Simulation summary

1. TaZn2Al [P4/mmm]: r2SCAN ρλ along the worst axis 17.1 ×10⁻¹⁶ Ω m²
2. Rh$_{9}$Hf$_{3}$Y$_{3}$Si$_{2}$ [P$\bar{6}$2m, #189]: r2SCAN ρλ along the worst axis 87.8 ×10⁻¹⁶ Ω m²